Calculated properties

r²SCAN+rVV10 predicts that Y5In3 in P63/mcm has a ΔHf of -0.5 eV per atom.
DFT-r2SCAN gives orthorhombic Sc5Zr5Ga6 in Amm2, no. 38 a ΔHf of -0.6 eV per atom.
r²SCAN+rVV10 gives Cr5Se8 in C2/m a ΔHf of -0.8 eV per atom.
DFT-r2SCAN gives orthorhombic tricopper arsenide (Cu3As) in Pmmn, no. 59 a ΔHf of 0.1 eV per atom. Experimentally, Cu3As (phase not stated) has a formation enthalpy of -2.8 kcal/mol, or -0.0304 eV/atom (298 K).
DFT-PBEsol predicts that tetragonal Sr2NiScPO3 in P4/nmm, no. 129 has a ΔHf of -2.5 eV per atom.
DFT-r2SCAN gives NiRhGe2 in P21/m a ΔHf of -0.4 eV per atom.
r²SCAN+rVV10 gives HfSnS3 in Pnma a ΔHf of -1.3 eV per atom.
DFT-r2SCAN predicts that MgAg3Al in P21/c has a ΔHf of -0.1 eV per atom.
r²SCAN+rVV10 gives tetragonal TiZn2In in P4/mmm, no. 123 a ΔHf of -0.2 eV per atom.
DFT-r2SCAN predicts that Ti2PbC in P63/mmc has a ΔHf of -0.7 eV per atom.
DFT-r2SCAN gives triclinic BiInTa2O8 in P-1, no. 2 a ΔHf of -2.5 eV per atom.
DFT-r2SCAN gives orthorhombic ThFe2Co3 in Cmmm, no. 65 a ΔHf of -0.1 eV per atom.
r²SCAN+rVV10 gives monoclinic Ga3SbTe3 in Cm, no. 8 a ΔHf of -0.3 eV per atom.
DFT-r2SCAN predicts that SrGaAsO in P63mc has a ΔHf of -1.8 eV per atom.
r²SCAN+rVV10 predicts that monoclinic GaAl2Sb3 in Cc, no. 9 has a ΔHf of -0.2 eV per atom.
r²SCAN+rVV10 gives rhombohedral LiSr2Rh in R3m, no. 160 a ΔHf of -0.1 eV per atom.
DFT-r2SCAN predicts that monoclinic Fe7Ge3 in C2/m, no. 12 has a ΔHf of 0.0 eV per atom.
r²SCAN+rVV10 predicts that Bi4As2Se3 in P-3m1 has a ΔHf of -0.2 eV per atom.
DFT-r2SCAN predicts that tetragonal Mo3B2 in P4/mbm, no. 127 has a ΔHf of -0.4 eV per atom.
DFT-r2SCAN predicts that monoclinic monobasic lead sulfate (Pb2O(SO4)) in C2/m, no. 12 has a ΔHf of -1.5 eV per atom. Experiment gives Pb2O(SO4) (C2/m) a formation enthalpy of -1182 kJ/mol (lanarkite, 298 K).
r²SCAN+rVV10 predicts that rhombohedral Ba2MgB6O12 in R-3, no. 148 has a ΔHf of -2.9 eV per atom.
DFT-r2SCAN predicts that cubic Ba6ThO8 in Fm-3m, no. 225 has a ΔHf of -3.0 eV per atom.
r²SCAN+U predicts that monoclinic Li2Mn5F12 in P2_1/c, no. 14 has a ΔHf of -3.0 eV per atom.
DFT-r2SCAN gives β-TiIr in Pm-3m, no. 221 a ΔHf of -0.8 eV per atom.